Calculated properties

Q: What does r2SCAN give for MnFe3N4 (space group I-42m)?
A: The shear modulus G is 52.8 GPa, the elastic modulus is 143 GPa, the Poisson coefficient is 0.35, the calculated density is 5.32 g/cm³, the inverse volume compressibility is 159 GPa and the universal anisotropy factor AU is 0.65.

Q: What does r2SCAN give for Hg₂Sn₂Sr (space group C2/m, monoclinic)?
A: The shear modulus G is 21.1 GPa, the elastic modulus is 54.5 GPa, the Poisson coefficient is 0.29, the calculated density is 8.51 g/cm³, the inverse volume compressibility is 42.2 GPa and the universal anisotropy factor AU is 0.30.

Task: estimate the r2SCAN result for Nb₂O₈ZnZr (space group P2, monoclinic).
Answer: shear modulus G 55.4 GPa, elastic modulus 149 GPa, Poisson coefficient 0.35, calculated density 5.59 g/cm³, inverse volume compressibility 161 GPa and universal anisotropy factor AU 1.1

Q: What does r2SCAN give for TiNbSbO6 (space group P-1)?
A: The shear modulus G is 62.7 GPa, the elastic modulus is 159 GPa, the Poisson coefficient is 0.27, the calculated density is 5.37 g/cm³, the inverse volume compressibility is 109 GPa and the universal anisotropy factor AU is 0.49.

Task: estimate the r2SCAN result for BaIn₂PtSn (space group I4mm, tetragonal).
Answer: shear modulus G 25.4 GPa, elastic modulus 67.0 GPa, Poisson coefficient 0.32, calculated density 8.35 g/cm³, inverse volume compressibility 61.5 GPa and universal anisotropy factor AU 0.22

Task: estimate the r2SCAN result for Ag₄InMg₃ (space group P4/mmm, tetragonal).
Answer: shear modulus G 31.7 GPa, elastic modulus 83.5 GPa, Poisson coefficient 0.32, calculated density 7.00 g/cm³, inverse volume compressibility 75.2 GPa and universal anisotropy factor AU 3.2

Task: estimate the r2SCAN result for Hf₃Ir₃Nb₂ (space group P6₃/mcm, hexagonal).
Answer: shear modulus G 79.9 GPa, elastic modulus 212 GPa, Poisson coefficient 0.33, calculated density 14.9 g/cm³, inverse volume compressibility 205 GPa and universal anisotropy factor AU 0.26

Task: estimate the r2SCAN result for YSc3Mg3 (space group P63/m).
Answer: shear modulus G 23.9 GPa, elastic modulus 61.3 GPa, Poisson coefficient 0.28, calculated density 2.80 g/cm³, inverse volume compressibility 47.3 GPa and universal anisotropy factor AU 0.33